DFT results

PBEsol predicts that KCu2Se2 (space group I4/mmm) has a DOS within ~0.2 eV of EF of 0.510 states/eV per atom, a direction-averaged Drude plasma frequency of 2.724 eV, an ωp (basal plane) of 3.210 eV, an intraband plasma energy for polarisation parallel to the c axis of 1.285 eV, a direction-averaged ρλ of 24.12 10⁻¹⁶ Ω m² and a resistivity–mean free path product in the basal plane of 17.55 10⁻¹⁶ Ω m². LDA gives Ga2InB3Sb6 (space group R3) (at 3 GPa) a DOS within ~0.4 eV of EF of 0.310 states/eV per atom. r2SCAN predicts that siderite (iron carbonate) (ε_[1-100] = -3%, uniaxial) has an average transverse strain of 1.148 %. r2SCAN gives HfSiC2 (space group P3m1) a computed electronic band gap of 1.42 eV. r2SCAN gives α-germanium nitride (biaxially strained by +1% in the (0001) plane) a mean atomic volume of 12.6 Å3/atom. SevenNet-0 (machine-learned potential) predicts that Ni3Si5P (space group P3m1) (remark: without LO-TO splitting) has a highest phonon wavenumber at q = 0 (without LO–TO splitting) of 370 cm⁻¹. PBEsol gives PbTiO2Te (space group P4mm) a computed smallest valence-to-conduction band gap at the same k-point of 0.704 eV. r2SCAN predicts that CaLaTi2O6 (space group Fm-3m) (at 4.5 GPa) has a DOS within ~0.2 eV of EF of 0.247 states/eV per atom. HSEsol gives a 2D sheet of As2SeTe2 (same cell size and shape as Sb2SeTe2) a VBM depth below vacuum of 5.69 eV. PBEsol gives SnSi7 (space group R3) (at 3 GPa) a volumetric strain of -3.439 %. PBEsol predicts that TiNbO4 (space group I-4m2) (at 7.5 GPa) has a computed electronic band gap of 0.00 eV. PET-MAD-S 1.6 (machine-learned potential) gives Ta2CuAl5 (space group P4/mmm) a formation energy of -0.26 eV per atom. PBE predicts that ZrNiSi2 (space group Pmn2_1) (ε_[001] = +1.5%, uniaxial) has a mean atomic volume of 14.6 Å3/atom. r2SCAN predicts that KMnH3 (space group Pm-3m) has a mean atomic volume of 12.3 Å3/atom. PBE+U gives Na4Li2NiO4 (space group P2_1/m) a cell parameter a of 5.193 Å, a unit-cell parameter b of 7.221 Å, a lattice parameter c of 7.122 Å and a ∠(a, c) of the conventional cell of 90.10 °. LDA predicts that MoNbS2Se2 (space group P3m1) has a formation energy of -0.97 eV per atom. r2SCAN+D3(BJ)-ATM predicts that Cd4S3Se (space group P3m1) has a formation energy of -0.82 eV per atom. MACE-MPA-0 (machine-learned potential) gives InGaN2 (space group P3m1) a mean atomic volume of 13.8 Å3/atom. LAK gives CuCrS2 (copper chromium disulfide) (space group R3m) (+3% equibiaxial strain in (0001), other strain components zero) a net spin moment of 0.75 μB per atom. LAK gives BaCo2Bi2O (space group P4/mmm) a net spin moment of 0.81 μB per atom. PET-OMAD-S (machine-learned potential) gives zinc-blende SnGe (remark: without LO-TO splitting) a highest phonon wavenumber at q = 0 (without LO–TO splitting) of 227 cm⁻¹. PBEsol gives RbLiTa2O6 (space group R32) (at 20 GPa) a mean atomic volume of 11.0 Å3/atom. PET-OMat-S (machine-learned potential) predicts that Pb2ZrTiO6 (space group I4mm) (-0.75% biaxial strain in the (001) plane) has an elastic strain energy of 0.394 meV/atom and a mean in-plane stress σ∥ (positive = tensile) of -0.510 GPa. PBE0@PBE predicts that Na2TaNbO6 (space group R3) (biaxially strained by +1.5% in the (0001) plane) has a computed smallest valence-to-conduction band gap at the same k-point of 6.872 eV.